Calculated properties

Q: What does PET-OMat-S (machine-learned potential) give for TiCoY₂O₆ (space group No. 148) (remark: without LO-TO splitting)?
A: The highest Γ-point phonon frequency is 688 cm^-1.

Q: What does DFT (PBEsol) give for Cu₂AgSbTe₄ (space group No. 121) (remark: without LO-TO splitting)?
A: The highest Γ-point phonon frequency is 185 cm^-1.

Q: What does MACE-MPA-0 (machine-learned potential) give for Ag₂La₂CaSrSe₆ (space group No. 6) (remark: without LO-TO splitting)?
A: The highest Γ-point phonon frequency is 179 cm^-1.

Q: What does PET-OMat-S+D3(BJ) (machine-learned potential) give for PdCaCl₆ (space group No. 166) (remark: without LO-TO splitting)?
A: The highest Γ-point phonon frequency is 325 cm^-1.